{"formula": "tetragonal Pb2SeTe", "sg": "P4/mmm", "xc": "DFT (PBEsol)", "remark": "without LO-TO splitting", "top zone-centre optical mode [cm⁻¹]": 89}
{"formula": "tetragonal PbVO2H", "sg": "P4/mmm", "xc": "PBEsol+U", "largest single-site spin moment (m_max) [μ_B]": 1.852}
{"formula": "tetragonal TiSi", "sg": "P4/mmm", "xc": "SG4", "remark": "doubtful", "average band velocity magnitude at EF [10⁵ m/s]": 4.935}
{"formula": "hexagonal Sr2PtCu", "sg": "P63/mmc", "case": "biaxial ε∥ = +1.5%, (0001) plane", "xc": "DFT (PBEsol)", "cell volume per atom [Å3/atom]": 31.7}
{"formula": "tetragonal CO2", "sg": "P42/mnm", "case": "at 3 GPa", "xc": "DFT-LDA", "remark": "doubtful", "mh* (harmonic average over directions) [mₑ]": 2.093}
{"formula": "monoclinic La4CoBi2", "sg": "P21/m", "xc": "SevenNet-l3i5 (machine-learned potential)", "remark": "doubtful: it relaxed to a cell whose proportions differ from the given one's by over 8%", "cell volume per atom [Å3/atom]": 33.6}
{"formula": "Mg2ZnCdO4", "sg": "C2/m", "xc": "DFT (PBEsol)", "strong-absorption onset (α = 10 μm⁻¹) [eV]": 3.340, "R(589 nm) [%]": 14.44, "index of refraction n for 589 nm light": 2.226, "k at 589 nm": 0.007, "index of refraction n for 193 nm light": 2.006, "k at 193 nm": 0.735}
{"formula": "TiW6Al", "sg": "R-3m", "xc": "HSE06 hybrid DFT", "remark": "without LO-TO splitting", "top zone-centre optical mode [cm⁻¹]": 320}
{"formula": "hexagonal YI3", "sg": "P63/m", "xc": "r2SCAN meta-GGA", "softest optical mode frequency at q = 0 (negative if unstable) [cm⁻¹]": 25.27}
{"formula": "monoclinic Mg2Hg2Se3S", "sg": "Pm", "xc": "MVS", "theoretical minimum vertical band gap [eV]": 1.871}
{"formula": "tetragonal Rb2MgBr2Cl2", "sg": "I4/mmm", "case": "with the lattice vectors of Cs2MgBr2Cl2", "xc": "DD-RSH-CAM", "theoretical energy gap [eV]": 7.37}
{"formula": "Mg2SnGeP4", "sg": "I-4", "xc": "GW (G0W0 from HSE06)", "theoretical energy gap [eV]": 2.54}
{"formula": "GaB4As3PSb", "sg": "P1", "case": "at 12 GPa", "xc": "mTASK", "theoretical minimum vertical band gap [eV]": 2.233}
{"formula": "Nb2W3Mo4", "sg": "P-3m1", "xc": "MACE-MPA-0 (machine-learned potential)", "remark": "without LO-TO splitting", "top zone-centre optical mode [cm⁻¹]": 249}
{"formula": "orthorhombic PdCoNi6", "sg": "Pmm2", "xc": "DFT (PBEsol)", "electronic DOS in a window of about ±0.2 eV centered on the Fermi energy [states/eV per atom]": 1.587, "spin polarisation in the vicinity of the Fermi level [%]": -78.24, "largest single-site spin moment (m_max) [μ_B]": 1.813}
{"formula": "MgZnLa2In2", "sg": "Cmcm", "xc": "r²SCAN+SOC", "E_f [eV atom⁻¹]": -0.43}
{"formula": "double perovskite MgLa2GeO6", "case": "biaxial ε∥ = -1%, (0001) plane", "xc": "DFT (PBEsol)", "conduction-band effective mass [mₑ]": 1.70}
{"formula": "orthorhombic ZnHfO3", "sg": "Pnma", "xc": "DFT (PBEsol)", "conduction-band effective mass [mₑ]": 0.35}
{"formula": "trigonal Pb5CdSeTe5", "sg": "P3m1", "case": "biaxial ε∥ = -0.8%, (0001) plane", "xc": "DFT (PBEsol)", "theoretical minimum vertical band gap [eV]": 0.622}
{"formula": "K3SbO4", "sg": "P-43n", "case": "-1.5% biaxial strain in the (001) plane", "xc": "BLYP+D3", "remark": "doubtful", "mh* (harmonic average over directions) [mₑ]": 6.364}
{"formula": "rhombohedral SrGaB2O6", "sg": "R-3", "xc": "MACE-MPA-0 (machine-learned potential)", "B0 [GPa]": 104}
{"formula": "tetragonal CrZn", "sg": "P4/nmm", "xc": "r2SCAN meta-GGA", "calculated density [g/cc]": 7.690, "average nearest-neighbor distance ⟨dNN⟩ [angstrom]": 2.451, "lattice constant a [angstrom]": 2.931, "c-axis length [angstrom]": 5.900, "⟨dNN⟩ (Zn site, 14-fold coordination) [angstrom]": 2.756}
{"formula": "cubic Rb3CoH6", "sg": "Fm-3m", "xc": "AM05", "B0 [GPa]": 25}
{"formula": "Be3HgTe4", "sg": "P-43m", "xc": "DFT (PBEsol)", "cell volume per atom [Å3/atom]": 24.9}